First-principles data

crystal & space group & case & functional & remark & result \\
\hline
HfVO$_4$ & - & thin film exposing the (001) face, t$_{film}$ ≈ 10 Å, surface ∥ parent {110}_tet, S replacing the outermost O & PBEsol & doubtful & E$_{vac}$ − E$_F$ 6.49 eV \\
(110)-oriented tetragonal Co$_3$CuAl$_2$ surface & P4mm & film thickness 3.9 Å & r2SCAN+rVV10 & doubtful: it includes the strain energy of another functional's geometry & surface energy γ 1.95 J/m2 \\